Simulation summary

Compound & Symmetry & Case & Method & Remark & Result & experiment \\
\hline
Au3Ag12Cu & P4/mmm & Pd substituting for Au (site 1 of 2), 1 in 6 & optPBE-vdW & - & D(E) averaged from about 0.4 eV below to about 0.4 eV above E$_F$ 0.293 states/eV per atom & - \\
intermetallic Ta$_4$W & - & thin film exposing the (100) face, about 7 Å thick ({210} on the underlying cubic axes) & hybrid DFT (HSE06) & - & E$_{vac}$ − E$_F$ 4.1 eV & - \\
scandium selenide Sc$_3$Se & I$\bar{4}$ & (110) surface, 7.8 Å film & DFT-PBEsol & - & mean NN distance 2.746 angstrom; vertical distance between the film's topmost and bottommost nuclei 5.930 angstrom; shortest nearest-neighbor distance 2.660 angstrom & - \\
palladium fluoride PdF$_5$ & C2/c & neutral F-site vacancy (site 2 of 3), 36-atom cell & HSE06+D3(BJ) & - & D(E) averaged from about 0.4 eV below to about 0.4 eV above E$_F$ 0.431 states/eV per atom & - \\
nickel gallium germanide Ni$_4$Ga$_3$Ge & R3 & - & r2SCAN+rVV10 & - & D(E) averaged from about 0.4 eV below to about 0.4 eV above E$_F$ 0.273 states/eV per atom & - \\
corundum-type vanadium sesquioxide & - & (11$\bar{2}$0) surface, 9.5 Å film & r2SCAN+D3(BJ) & - & E$_{vac}$ − E$_F$ 4.1 eV & V2O3 (R-3c): work function 4.9 eV (average for clean surface) \\
La$_2$Pd$_2$PAsO$_2$ & P4mm & neutral La-site vacancy (site 1 of 2), 32-atom cell, from the pure elements & hybrid DFT (HSE06) & doubtful: it includes the strain energy of another functional's geometry & energy of formation 7.2 eV & - \\
A15 chromium & - & substitutional Sb dopant (14-fold site), 1 in 32 & rev-vdW-DF2 & - & D(E) averaged from about 0.4 eV below to about 0.4 eV above E$_F$ 0.901 states/eV per atom & - \\
hexagonal holmium oxide & - & (0001) surface, 11.5 Å film & hybrid DFT (HSE06) & not the ground state & net magnetization 1.6 Bohr magnetons per atom & - \\
intermetallic V$_3$Ni & Pm$\bar{3}$n & Bi-on-vanadium substitution, 1 in 24 & hybrid DFT (HSE06) & - & energy of substitution 1.6 eV & - \\
lithium palladium antimonide Li$_2$PdSb & F$\bar{4}$3m & neutral Sb-site vacancy, 32-atom cell & DFT (r2SCAN) & - & D(E) averaged from about 0.4 eV below to about 0.4 eV above E$_F$ 0.312 states/eV per atom & - \\
hafnium cobalt germanide Hf$_3$Co$_4$Ge$_4$ & C2/m & W-on-Hf substitution (6-fold site), 1 in 9 & DFT (r2SCAN) & - & unit cell dimension a 7.552 angstrom; b-axis length 12.71 angstrom; c-axis lattice parameter 3.795 angstrom; avg. dopant–NN distance (6 neighbors) 2.664 angstrom; lattice volume change on a per-atom basis -1.108 % & - \\
intermetallic Sc$_2$RhGa$_3$ & P6$_3$/mmc & Zn-on-Ga substitution, 1 in 18 & DFT (r2SCAN) & doubtful: the average over energy may be far from the value at the Fermi level itself, and can even change the other way & D(E) averaged from about 0.4 eV below to about 0.4 eV above E$_F$ 0.490 states/eV per atom & - \\
Ge$_2$TiSiO$_8$ & Pmmm & - & hybrid DFT (HSE06) & - & alloy formation enthalpy from the Pmmm parent compounds GeSiO$_4$ and GeTiO$_4$ 14.37 meV per atom & - \\
potassium lithium indium arsenide K$_2$LiInAs$_2$ & Cmce & (110) surface, 4.9 Å film & hybrid DFT (HSE06) & - & calculated min. direct gap 1.334 eV & - \\
magnesium scandium titanium sulfide MgScTiS$_4$ & Imma & neutral Sc antisite on the Mg site, 28-atom cell, from the pure elements & r2SCAN+D3(BJ) & doubtful: it includes the strain energy of another functional's geometry & energy of formation -0.7 eV & - \\